Calculated properties

At the DFT-PBEsol level, neutral antisite sulfur on the nitrogen sublattice (S_N) in tetragonal MnNa₄N₂S in No. 123 (32-atom supercell, elemental reference states) shows a formation energy of -0.93 eV.

According to DFT (r2SCAN), monoclinic AlGa₂InPN₃ in No. 6 has a theoretical band gap of 0.00 eV.

According to PBE+D3(BJ), the (110) surface of cubic BAs in F-43m (15.3 Å film) (remark: doubtful: it includes the strain energy of another functional's geometry) has a surface energy of 1.83 J/m².

According to DFT-PBEsol, a (100) slab of monoclinic ordered Mg₀.₈Zn₀.₂O in No. 12 (8.6 Å thick layer) has an electron affinity of 4.30 eV.

At the DFT-PBE level, Cl substituting for S in CuBS2 in I-42d (1 in 16) (remark: doubtful) shows a net spin moment of the cell of 0.333 μB and a largest spin moment on one atom of 0.044 μB.

At the DFT (LDA) level, a neutral hydrogen interstitial (Hᵢ) in orthorhombic AlBN₂ in No. 26 (64-atom host supercell) shows a net spin moment of the cell of 1 μB and a largest spin moment on one atom of 0.351 μB.

At the hybrid DFT (HSE06) level, a neutral fluorine interstitial (Fᵢ) in B2 caesium chloride (32-atom host supercell) shows a theoretical widest gap near the Fermi level of 4.355 eV, a theoretical gap between filled and empty levels of 1.924 eV, a net spin moment of the cell of 1 μB and a largest spin moment on one atom of 0.440 μB. Experimentally, undoped CsCl (Pm-3m) has a band gap of 8.3 eV.

At the DFT-PBE level, Zn substituting for In in InGaAl3N5 in R3m (1 in 4) shows a substitution energy of 0.19 eV.